compound & space group & functional & phonon-limited resistivity at 300 K [μΩ cm] \\
\hline
TaRhPt2 & P4/mmm, tetragonal & PBEsol & 12.2 \\
Y2CuAl3 & Cm, monoclinic & r2SCAN & 44.9 \\